First-principles data

Compound, Space group, System, Theory, Remark, Result
amorphous HfO2 with 6.7 OH/nm², -, "reaction O-H* + HfCl4 → O-HfCl3* + HCl at a full inhibitor layer of 2,2,6,6-tetramethyl-3,5-heptanedione (enol) (bound by Hthd + OH* → C11H19O2* + H2O; 1.7 per nm²), less one molecule per cell,, 1.19 nm² cell, gas at 10 Pa", transition-state theory on HSE06-D3(BJ)//r2SCAN+rVV10, not checked against measurements; an unconfirmed saddle; one patch of a glass that a learned potential made; with estimated vibrations, Arrhenius activation energy of the reaction from the adsorbed state (250 °C) 0.83 eV; log10 of the rate constant of the reaction from the adsorbed state in s⁻¹ (250 °C) 5.2; log10 of the reaction probability per collision (250 °C) 0.0
alpha-quartz SiO2, P3221, "Ge on Si's site next to interstitial F, charge -1", r²SCAN, -, Bader charge of O (one atom 3.2 Å from the defect's centre) -1.63 e; Bader charge of Si (one atom 3.4 Å from the defect's centre) 3.27 e; Bader charge of O (one atom 3.6 Å from the defect's centre) -1.63 e; Bader charge of O (one atom 3.8 Å from the defect's centre) -1.63 e; Bader charge of Si (one atom 4.0 Å from the defect's centre) 3.25 e
reaction Si(CH3)(OC(CF3)(CHC(CF3)(O)))* → hfac* + SiCH3* on Ru(0001), -, hfac: hexafluoroacetylacetonate, rev-vdW-DF2, this method missed its lab check, activation barrier from the adsorbed reactant 0.28 eV
"SiH3(NMe2) adsorbed on Si(100)-(2×1), with one F on each dimer atom", -, "coverage 0.85 per nm², intact", rev-vdW-DF2//r2SCAN+rVV10, "not checked against measurements; at best metastable, as a reacted form is lower in r2SCAN+rVV10", adsorption energy (negative if bound) -0.44 eV
0.5 ML O(3-fold hollow)/Mo(110)-(2×1), -, "surface Mo atom (bonded to O and 10 Mo, and to O of the adsorbate; 1.0 Å below the adsorbate-free surface's top heavy atom) beside intact adsorbed benzaldehyde, coverage 0.89 per nm²", r2SCAN+rVV10, -, bond length Mo-O 2.07 Å; shortest bond length Mo-Mo 2.59 Å; longest bond length Mo-Mo 3.22 Å; bond length Mo-O (to the adsorbate) 2.10 Å
the reaction SiHF3* → SiHF2* + F* on Si-terminated tetragonal MoSi2(112), -, -, harmonic transition-state theory on optB88-vdW//rev-vdW-DF2, the same calculation in rev-vdW-DF2 missed its lab check on barriers, "log10 of the forward rate constant in s⁻¹ (200 °C) 2.8; log10 of the forward rate constant in s⁻¹ (300 °C) 4.3; log10 of the forward rate constant in s⁻¹ (400 °C) 5.4; log10 of the backward rate constant in s⁻¹ (300 °C, per site at unit coverages) -2.2; log10 of the reaction probability per collision from the gas (300 °C) -8.5"
an O dangling bond (backed by two Al) near the interface of amorphous Al2O3 on monolayer MoS2, -, 1.8 Å into the amorphous Al2O3 from interface 1, r2SCAN+rVV10, one site in one model; shallow levels aren't counted, stable charge across the gap of monolayer MoS2 -1 e
a free-standing (101) film of 6 cation layers cut from tetragonal (P42/nmc) HfO2, -, "indexed on a 3.6 × 3.6 × 5.2 Å cell, bare, doped with 1 Nb for Hf and 1 N for O per 45 Å² cell, dopants in the outermost cation layer", LDA on r2SCAN+rVV10 geometries, the same calculation in r2SCAN+rVV10 missed its lab check; the doped film is only metastable; the doped film is only metastable with the dopants in the middle, segregation energy from the film's middle (negative if favorable) -0.260 eV per Nb
amorphous InGaZnO4 of low density (5.24 g/cm³), -, "Ga atom (bonded to 4 O; 3.65 Å from the defect) at interstitial H (charge -1; as H on metal; nearest metals Zn at 1.6 Å, Zn at 1.7 Å, Ga at 3.0 Å, In at 3.1 Å and Zn at 3.1 Å)", r²SCAN, "such values missed their lab check; a learned potential made the glass; usually not the lowest form at this charge; includes a lasting rearrangement of the glass; the sign means little, as η is near 1", quadrupole coupling C_Q of ⁷¹Ga -13.0 MHz; field-gradient asymmetry η 0.92
AbA-BcB-CaC-AbA-BcB-CaC stacked 6-layer WS2, -, "sites lettered from the bottom, anions in capitals", HSE06 on r2SCAN+rVV10 geometries, not checked against measurements, theoretical band gap 1.56 eV
dissociation of SnCl3(NCO)⁻ into SnCl2(NCO) and Cl⁻ in the gas phase, -, -, ωB97M-V//ωB97X-D3(BJ), not checked against measurements, dissociation energy at 0 K 2.53 eV
hydroxylated (-111) surface of monoclinic ZrO2 with 4.5 bridging OH groups per nm², -, "surface O atom (bonded to 2 H and Zr; donating an H bond to S; 0.5 Å above the adsorbate-free surface's top heavy atom) beside reacted HexSH (split into C6H13S (on Zr) and H (on O)), coverage 0.75 per nm²", HSE06 ΔSCF on r2SCAN+rVV10 geometries, "its lab check passed, but had no case like this; other products may be lower", "core-level O 1s binding energy (from the vacuum level of the adsorbate-free surface, calibrated to one measured line) 537.92 eV; core-level O 1s binding-energy shift (relative to the substrate's own line) 3.29 eV"
4H-SiC, -, "nitrogen in an interstitial position neighboring oxygen in an interstitial position, in its lowest form at each charge", HSE06, not checked against measurements, transition level above valence band (+2/+1) 0.42 eV; pressure coefficient of the transition level's height above the valence band (+2/+1) 3 meV/GPa; pressure coefficient of the transition level's depth below the conduction band (+2/+1) 0 meV/GPa
clean CoSi2(111) surface with Si–Co–Si trilayer termination, -, "Si atom (bonded to O and 3 C) of intact adsorbed SiMe3(OMe), coverage 0.91 per nm²", r2SCAN on r2SCAN+rVV10 geometries, -, Bader charge of Si (ground state) 2.87 e
dissociation of SiH3SiH2* into SiH3* and SiH2* on the Co/Si-terminated CoSi(100) surface precovered with 12.8 Si atoms per nm², -, 1.17 nm² cell, harmonic transition-state theory on r2SCAN+rVV10//rev-vdW-DF2, the same calculation in rev-vdW-DF2 missed its lab check on clean surfaces' barriers; the slab's lower magnetic state isn't used, "log10 of the forward rate constant in s⁻¹ (200 °C) 1.7; log10 of the forward rate constant in s⁻¹ (300 °C) 3.5; log10 of the forward rate constant in s⁻¹ (400 °C) 4.7; log10 of the backward rate constant in s⁻¹ (300 °C, per site at unit coverages) 1.5"
gaseous CuHF⁻, -, "singlet, anion of: fluorohydridocopper", ωB97X-D3(BJ), -, harmonic wavenumber (mode 1 of 4 in ascending order) 485 cm-1; harmonic wavenumber (mode 2 of 4 in ascending order) 492 cm-1; harmonic wavenumber (mode 3 of 4 in ascending order) 495 cm-1; harmonic wavenumber (mode 4 of 4 in ascending order) 1730 cm-1
tetragonal-phase (P4mm) BaTiO3(001) with RuO2-terminated SrRuO3(001) top and bottom contacts shorted together, -, "17 cation planes thick, ending in BaO, cubic perovskite SrRuO3 strained to fit the film, abrupt single-domain model, with Ca in place of all the outermost cations at its top interface, polarized toward the top interface", r2SCAN+rVV10, not checked against measurements; sensitive to spin; sensitive to spin in the reference capacitor, shift of the top interface's electron barrier from the stoichiometric interface's 0.04 eV
gaseous CrBr4, -, name: chromium tetrabromide, PBE0-D3(BJ)//ωB97X-D3(BJ), not checked against measurements; the double hybrid and the other functionals disagree, vertical ionization energy 9.80 eV
β-Si3N4, -, "arsenic in an interstitial position, charge +2, 1 unpaired electron", HSE06, -, distance from As to N (the 6 nearest N) 2.45 Å
rock salt GaN with Zn on 8.33% of the cation sites and Ti on 8.33% of the cation sites, -, "stress-free, one quasi-random Ga40Zn4Ti4N48 cell", r²SCAN, not checked against measurements, lattice constant a 4.234 Å
cubic Al3Sc, "Pm-3m, cubic", "Mn_Sc at the (111) APB, with a shift of 1/2[1-10]", r²SCAN, not checked against measurements; the reference site may not be converged, "segregation energy (on the site nearest the fault plane, negative if bound) -0.527 eV; change in the fault energy per 1% of sites (estimated for a dilute random solution) -6.0 mJ/m²"
the aqueous half-reaction [Co(HO2)(H2O)5]²⁺ + e⁻ ⇌ [Co(HO2)(H2O)5]⁺, -, "ligand, in any protonation state: peroxide", LC-ωPBE-D3(BJ)/SMD//B3LYP-D4 with no outer waters and a literature proton hydration energy, "the same calculation in ωB97M-V/SMD missed its lab check; the method's mean absolute error on like measurements is 0.44 V; a ligand is largely a radical, so the oxidation state is only formal", standard reduction potential vs SHE 0.92 V
gaseous Mo(O)H2, -, name: dihydridooxomolybdenum, binary-encounter-Bethe (BEB) theory on Hartree-Fock orbitals with an ωB97M-V threshold, not checked against measurements; Hartree-Fock's electronic state may differ from DFT's, total electron-impact ionization cross section at 70 eV 6.57 Å²; total electron-impact ionization cross section at 100 eV 6.48 Å²; total electron-impact ionization cross section at 200 eV 5.30 Å²; total electron-impact ionization cross section at 500 eV 3.21 Å²; total electron-impact ionization cross section at 1000 eV 1.97 Å²
polar orthorhombic (Pca21) HfO2 with Y on 3.12% of the cation sites and F on 1.56% of the anion sites, -, "stress-free, one quasi-random Hf31YO63F cell, uniform polarization reversal with the polar and spacer layers swapping roles", PBEsol, the same calculation in r2SCAN+rVV10 missed its lab check; another path to the same state is lower; real films switch at far lower fields, intrinsic coercive field from the path's steepest slope (forward) 16.6 MV/cm; intrinsic coercive field from the path's steepest slope (backward) 15.0 MV/cm